Ga<sub>2</sub>Ag<sub>2</sub>TeS<sub>3</sub> [#5] | derived from AMSET without the carriers' screening of phonons (r²SCAN's bands fitted to HSE06's, with spin-orbit coupling), and from the phonons' Boltzmann equation (r²SCAN) | peak figure of merit with holes at 600 K for the lattice scaled from 300 K 0.58